Simulation summary

DFT-LDA predicts that monoclinic Ti3Pd4NiSi8 (space group Pm) (-1.5% axial strain in the [100] direction) has a density of electronic states g(E) within roughly 0.4 eV on either side of the Fermi level of 0.441 states/eV per atom.
PBE+D3(BJ) gives trigonal TiW2MoS8 (space group P3m1) (+3% axial strain in the [11-20] direction) a V/N of 17.8 Å³ per atom.
DFT (r2SCAN) predicts that trigonal Ga4TeSeS2 (space group P3m1) (biaxial ε∥ = +1%, (0001) plane) has a calculated smallest direct gap of 0.701 eV.
DFT (PBE) predicts that tetragonal VTaO4 (space group P-4m2) has a net spin moment of 0.33 μ_B/atom.
DFT (PBEsol) predicts that SnSi6Ge7 (space group C2) (+0.5% biaxial strain in the (100) plane) has a V/N of 22.3 Å³ per atom.
optB86b-vdW gives Al2NP (space group R3m) (+0.75% biaxial strain in the (0001) plane) an E_strain of 1.219 meV atom⁻¹ and a mean in-plane normal stress in the tension-positive convention of 1.746 GPa.
DFT (PBE) gives tetragonal Cs2ClBr (space group P4/mmm) a modulus of rigidity (Hill average) of 6.89 GPa, a Young's modulus (Voigt–Reuss–Hill average) of 17.63 GPa, a stiffness matrix element C11 of 29.53 GPa, a stiffness matrix element C12 of 5.16 GPa and a stiffness matrix element C13 of 5.31 GPa.
r²SCAN+D3(BJ) predicts that monoclinic Hf3ZrSe8 (space group C2/m) has a distance from hafnium to the closest atom in its first coordination shell of 2.662 Å and a maximum distance from Hf to its first-shell neighbors of 2.665 Å.
PET-OMat-S (machine-learned potential) gives Cu2Fe2AsSb (space group P4mm) (remark: without LO-TO splitting) a highest phonon wavenumber at q = 0 (without LO–TO splitting) of 247 cm⁻¹.
DFT (r2SCAN) gives cubic Pd3Te (space group Fm-3m) (remark: doubtful: it includes the strain energy of another functional's geometry) a formation energy of -0.19 eV/atom.
non-SCC DFTB (tight binding) predicts that monoclinic SiO2 (space group Cc) (+2% axial strain in the [010] direction) has an E_strain of 0.648 meV atom⁻¹ and a tension-positive uniaxial stress of 0.717 GPa.
PW91 predicts that orthorhombic HfTi3Si4 (space group Pmn21) (remark: doubtful: the average over energy may be far from the value at the Fermi level itself, and can even change the other way) has a density of electronic states g(E) within roughly 0.4 eV on either side of the Fermi level of 0.395 states/eV per atom.
r²SCAN+D3(BJ) gives orthorhombic Ta2WMoS8 (space group Pmm2) a maximum distance from S to its first-shell neighbors of 2.463 Å.
PBE+rVV10L gives monoclinic Pt4B3 (space group C2/c) a density of electronic states g(E) within roughly 0.4 eV on either side of the Fermi level of 0.230 states/eV per atom.
DFT (PBEsol) predicts that Mg4HfN4 (space group P-43m) has a compression modulus of 137 GPa.
SevenNet-0 (machine-learned potential) predicts that PtPdSi2 (space group Pmc21) has a V/N of 15.3 Å³ per atom.